Simulation summary

Calculations on the gas-phase reaction Sc(nacnac)3 → Sc(nacnac)2 + nacnac (nacnac: N,N'-dimethyl-2,4-pentanediiminato) with r2SCAN-D4//PBE0-D3(BJ) (remark: not checked against measurements; the functionals disagree widely) yield a BDE at 298 K of 367.6 kJ mol⁻¹.